Calculated properties

OsAlO<sub>4</sub> (P2<sub>1</sub>/c, monoclinic) by HSE06 -> net magnetization 0.17 Bohr magnetons per atom
TiMnPt<sub>2</sub> (I4/mmm, tetragonal) by HSE12s -> net magnetization 1.20 Bohr magnetons per atom
FeBi<sub>2</sub> (I4/mcm, tetragonal) by PBEsol+SOC -> net magnetization 0.78 Bohr magnetons per atom
Sr2CoAuO (P4/mmm) by r2SCAN -> net magnetization 0.20 Bohr magnetons per atom